DFT results

Crystal & Symmetry & System & Theory & Result \\
\hline
ordered Ga$_{0.75}$Al$_{0.25}$P$_{0.75}$As$_{0.25}$ & Amm2 & +2.4% uniaxial strain along [100] & PBE & maximum first-shell P–neighbour separation r$_{max}$ 2.430 Å; ⟨ε$_{⊥}$⟩ -0.530 % \\
ordered Ga$_{0.5}$Al$_{0.5}$P$_{0.375}$As$_{0.625}$ & Pm & - & PBEsol & enthalpy of formation -0.40 eV/atom \\